Simulation summary

Crystal; Space group; Method; Result
Ba₂₄MnZr₅O₃₆; No. 147; DFT-r2SCAN; "crystallographic density Dx 6.07 g/cm3; ΔE vs. competing phases 51 meV per atom; crystal binding energy relative to isolated atoms 5.80 eV/atom"
LiSb3O8; C2/c; DFT-r2SCAN; "crystallographic density Dx 6.19 g/cm3; crystal binding energy relative to isolated atoms 4.30 eV/atom"
Mg3Zn12SnS16; I-43m; DFT-r2SCAN; "crystallographic density Dx 3.70 g/cm3; ΔE vs. competing phases 66 meV per atom; crystal binding energy relative to isolated atoms 3.29 eV/atom"
Sc₃AlO₆; No. 206; r2SCAN+rVV10; "crystallographic density Dx 3.89 g/cm3; ΔE vs. competing phases 62 meV per atom; crystal binding energy relative to isolated atoms 7.06 eV/atom"